| Crystal | Symmetry | Case | Method | Result |
|---|---|---|---|---|
| SrCu₃Zn₂ intermetallic | P6/mmm, No. 191 | - | r2SCAN | net moment 0.00 μB/atom |
| CdSn₄Te₅ (cadmium tin telluride) | P3m1, No. 156 | - | r2SCAN+rVV10 | density 6.18 g/cm³; energy above competing phases 23 meV/atom; cohesive energy 3.08 eV/atom |
| Sr₅Cd₂Se₇ (strontium cadmium selenide) | C2/m, No. 12 | temperature: 300 | r2SCAN+rVV10 | lattice thermal conductivity in its best direction at 300 K by the Boltzmann equation in r2SCAN 1.21 W/(m K); lattice thermal conductivity in its worst direction at 300 K by the Boltzmann equation in r2SCAN 0.99 W/(m K); ratio of the best direction's lattice thermal conductivity to the worst's at 300 K by the Boltzmann equation in r2SCAN 1.23; mean lattice thermal conductivity with one isotope of each element at 300 K by the Boltzmann equation in r2SCAN 1.12 W/(m K); mean width of the phonons, as a share of their frequency, in r2SCAN with dispersion forces at 300 K 5.8 %; share of the lattice thermal conductivity that is tunnelling between modes in r2SCAN with dispersion forces at 300 K 36 % |
| Yb₂Pd₃Ge₅ (ytterbium palladium germanide) | Ibam, No. 72 | - | PBEsol | mean linear thermal expansion at 300 K in the full quasi-harmonic approximation by PBEsol 14.4 10⁻⁶/K; share of the other modes' expansion at 300 K that stiffening modes cancel, by PBEsol 0.0 %; mismatch with 21 × 10⁻⁶/K of the mean linear thermal expansion at 300 K by PBEsol 7.7 10⁻⁶/K |
| Ac3RuIr2Sn3 | P-62m | pair: Ir Ru | PET-MAD, in a cluster expansion on structures that the potential relaxed and DFT didn't | disordering temperature by a learned potential's cluster expansion 1445 K; share of antisites at 1000 K by a learned potential's cluster expansion 15.2 %; ordering energy by a learned potential's cluster expansion 27 meV per atom |
| La₂Rh₂Cd intermetallic | P4/mbm, No. 127 | - | r2SCAN+rVV10 | energy of formation -0.65 eV/atom |
| GaTeI | Pnnm, No. 58 | - | r2SCAN+rVV10 | hole mass in the heaviest direction 38.89 mₑ; holes' distance to the next band at their edge 0.01 eV; electrons' least distance to the next band, among the states near their edge 0.00 eV; holes' least distance to the next band, among the states near their edge 0.00 eV; distance from the electrons' edge to the other spin's 0.00 eV; distance from the holes' edge to the other spin's 0.00 eV |
| Tc₂Ir₇C (technetium iridium carbide) | P6̄m2, No. 187 | - | r2SCAN | density 19.35 g/cm³; energy above competing phases 139 meV/atom; cohesive energy 7.02 eV/atom; states at Fermi level 0.80 per eV per atom |